According to DD-PBE0, ordered Mg0.5Zn0.5Se (P-4m2, #115) has a calculated smallest valence-to-conduction band gap at the same k-point of 2.983 eV. According to SCAN, Fr2CuAgSO3 (Cm, #8) (remark: doubtful: it includes the strain energy of another functional's geometry) has an enthalpy of formation of -0.84 eV per atom. According to PBEsol+DMFT, ferroelectric LiNbO3 (R3c) (+2% biaxial strain in the (0001) plane) has a largest long-lived d-shell local moment in the paramagnetic state of 0.000 Bohr magnetons and a largest unscreened (instantaneous) d-shell local moment of 1.359 Bohr magnetons. At the WC level, NaAg3ZrSe4 (P-43m, #215) ((111) plane strained biaxially by +2%) shows a calculated smallest valence-to-conduction band gap at the same k-point of 1.439 eV. According to r²SCAN, AuAsS2 (P-1, #2) has a one-third of the trace of the high-frequency dielectric tensor of 8.424 and a n_avg (long-wavelength limit, mean over directions) of 2.902. At the SG4 level, MgRuGa (Pmmm) (+2.4% biaxial strain in the (100) plane, other dimensions held) shows a density of electronic states g(E) within roughly 0.2 eV on either side of the Fermi level of 0.687 states/eV per atom, a mean carrier speed at the Fermi energy of 4.115 10⁵ m/s, a strain energy per atom of 12.88 meV per atom and an average in-plane stress (tensile positive) of 4.629 GPa. At the TASK level, Cs4AuHCl2 (P2/m, #10) (remark: doubtful) shows a directional harmonic mean hole mass ⟨1/m_h*⟩⁻¹ of 9.068 mₑ. At the PBEsol level, antiperovskite Ca3NBi (Pm-3m) (at 1 GPa) shows a softest optical mode frequency at q = 0 (negative if unstable) of 99.86 cm-1, an average κ_L at 300 K of 5.289 W m-1 K-1 and an average lattice thermal conductivity of the isotopically pure crystal at 300 K of 5.362 W m-1 K-1.